Calculated properties

- Cu2ZnGeTe4(100) (I-4)/Ga2Te5(121) (I4/m): r²SCAN+rVV10 work per unit area to separate the interface into two free surfaces 0.27 J/m^2, minimum interfacial distance 2.50 Å, interfacial dipole energy -0.71 eV
- GaSb/InAs0.75Sb0.25 on GaSb(001): HSE06 + spin-orbit coupling conduction band discontinuity ΔE_c (positive if higher in InAs0.75Sb0.25) -0.828 eV, valence band discontinuity ΔE_v (positive if higher in GaSb) 0.297 eV, calculated E_g(GaSb) 0.589 eV, calculated E_g(InAs0.75Sb0.25) 0.059 eV
- Hf5Si3/Ge(111) contact: r²SCAN with HSE06 band edges electron injection barrier 0.45 eV, hole injection barrier 0.21 eV
- YZn(100) (Pm-3m)/ZrO2(100) (Pca2_1): r²SCAN+rVV10 minimum interfacial distance 2.24 Å, interfacial dipole energy -0.83 eV